Calculated properties

## gaseous SbHF2, name: difluorohydridoantimony
binary-encounter-Bethe (BEB) theory on Hartree-Fock orbitals with an ωB97M-V threshold results
remark: this method missed its lab check
peak electron-impact total ionization cross section (TICS): 5.77 Å²

## gaseous SiF2(OMe), name: difluoro(methoxo)silicon
binary-encounter-Bethe (BEB) theory on Hartree-Fock orbitals with an ωB97M-V threshold results
remark: this method missed its lab check
peak electron-impact total ionization cross section (TICS): 8.10 Å²

## gaseous GeMe3(SiCl3), name: trimethyl(trichlorosilyl)germane
binary-encounter-Bethe (BEB) theory on G0W0 levels//ωB97X-D3(BJ) results
remark: this method missed its lab check
peak electron-impact total ionization cross section (TICS): 26.3 Å²

## gaseous GeH3Ph, name: phenylgermane
binary-encounter-Bethe (BEB) theory on G0W0 levels//ωB97X-D3(BJ) results
remark: this method missed its lab check
peak electron-impact total ionization cross section (TICS): 18.7 Å²

## gaseous Me2NNH2, name: 1,1-dimethylhydrazine
binary-encounter-Bethe (BEB) theory on G0W0 levels//ωB97X-D3(BJ) results
remark: this method missed its lab check
peak electron-impact total ionization cross section (TICS): 11.3 Å²

## gaseous Rh(Me-amd)(cod), name: (1,5-cyclooctadiene)(N,N'-dimethylacetamidinato)rhodium
binary-encounter-Bethe (BEB) theory on G0W0 levels//ωB97X-D3(BJ) results
remark: not checked against measurements
peak electron-impact total ionization cross section (TICS): 47.0 Å²
electron energy at the ionization cross section maximum: 72 eV

## gaseous IrCp(CO)(NCMe), name: (acetonitrile)(carbonyl)(cyclopentadienyl)iridium
binary-encounter-Bethe (BEB) theory on Hartree-Fock orbitals with an ωB97M-V threshold results
remark: not checked against measurements
peak electron-impact total ionization cross section (TICS): 24.5 Å²
electron energy at the ionization cross section maximum: 79 eV

## gaseous In(OMe)2, name: dimethoxoindium
binary-encounter-Bethe (BEB) theory on G0W0 levels//ωB97X-D3(BJ) results
remark: this method missed its lab check
peak electron-impact total ionization cross section (TICS): 14.6 Å²

## gaseous GaH(OH2), name: aquahydridogallium
binary-encounter-Bethe (BEB) theory on G0W0 levels//ωB97X-D3(BJ) results
remark: this method missed its lab check
peak electron-impact total ionization cross section (TICS): 7.05 Å²

## gaseous Zr(OMe)4(OMe2), name: (dimethyl ether)tetramethoxozirconium
binary-encounter-Bethe (BEB) theory on Hartree-Fock orbitals with an ωB97M-V threshold results
remark: not checked against measurements
peak electron-impact total ionization cross section (TICS): 28.7 Å²
electron energy at the ionization cross section maximum: 84 eV

## gaseous LaH(NEtMe)2, name: bis(ethylmethylamido)hydridolanthanum
binary-encounter-Bethe (BEB) theory on G0W0 levels//ωB97X-D3(BJ) results
remark: not checked against measurements
peak electron-impact total ionization cross section (TICS): 30.8 Å²
electron energy at the ionization cross section maximum: 69 eV

## gaseous B(OMe)3, name: trimethoxyborane
binary-encounter-Bethe (BEB) theory on G0W0 levels//ωB97X-D3(BJ) results
remark: this method missed its lab check
peak electron-impact total ionization cross section (TICS): 15.8 Å²

## gaseous AlEt2, name: diethylaluminium
binary-encounter-Bethe (BEB) theory on G0W0 levels//ωB97X-D3(BJ) results
remark: this method missed its lab check
peak electron-impact total ionization cross section (TICS): 16.4 Å²

## gaseous SiMe3F, name: fluorotrimethylsilane
binary-encounter-Bethe (BEB) theory on G0W0 levels//ωB97X-D3(BJ) results
remark: this method missed its lab check
peak electron-impact total ionization cross section (TICS): 13.3 Å²

## gaseous PHMe2, name: dimethylphosphine
binary-encounter-Bethe (BEB) theory on Hartree-Fock orbitals with an ωB97M-V threshold results
remark: this method missed its lab check
peak electron-impact total ionization cross section (TICS): 9.95 Å²

## gaseous Cu(OH)(Me-amd), name: (N,N'-dimethylacetamidinato)(hydroxo)copper
binary-encounter-Bethe (BEB) theory on G0W0 levels//ωB97X-D3(BJ) results
remark: not checked against measurements
peak electron-impact total ionization cross section (TICS): 20.3 Å²
electron energy at the ionization cross section maximum: 88 eV

## gaseous BMe2(OMe), name: methoxydimethylborane
binary-encounter-Bethe (BEB) theory on Hartree-Fock orbitals with an ωB97M-V threshold results
remark: this method missed its lab check
peak electron-impact total ionization cross section (TICS): 11.8 Å²

## gaseous CClI2, name: chlorodiiodomethyl radical
binary-encounter-Bethe (BEB) theory on G0W0 levels//ωB97X-D3(BJ) results
remark: this method missed its lab check
peak electron-impact total ionization cross section (TICS): 16.3 Å²

## gaseous AlCl2, name: aluminium dichloride
binary-encounter-Bethe (BEB) theory on G0W0 levels//ωB97X-D3(BJ) results
remark: this method missed its lab check
peak electron-impact total ionization cross section (TICS): 9.93 Å²

## gaseous Ni(MeCp)(allyl), name: (allyl)(methylcyclopentadienyl)nickel
binary-encounter-Bethe (BEB) theory on G0W0 levels//ωB97X-D3(BJ) results
remark: not checked against measurements
peak electron-impact total ionization cross section (TICS): 27.5 Å²
electron energy at the ionization cross section maximum: 78 eV

## gaseous AlMe(OSiH3), name: methyl(siloxo)aluminium
binary-encounter-Bethe (BEB) theory on G0W0 levels//ωB97X-D3(BJ) results
remark: this method missed its lab check
peak electron-impact total ionization cross section (TICS): 12.4 Å²

## gaseous MoCp(CO)2, name: dicarbonyl(cyclopentadienyl)molybdenum
binary-encounter-Bethe (BEB) theory on G0W0 levels//ωB97X-D3(BJ) results
remark: not checked against measurements
peak electron-impact total ionization cross section (TICS): 24.8 Å²
electron energy at the ionization cross section maximum: 75 eV

## gaseous GeH(NH2)2, name: diamidohydridogermanium
binary-encounter-Bethe (BEB) theory on G0W0 levels//ωB97X-D3(BJ) results
remark: this method missed its lab check
peak electron-impact total ionization cross section (TICS): 9.94 Å²

## gaseous HCOF, name: formyl fluoride
binary-encounter-Bethe (BEB) theory on G0W0 levels//ωB97X-D3(BJ) results
remark: this method missed its lab check
peak electron-impact total ionization cross section (TICS): 4.52 Å²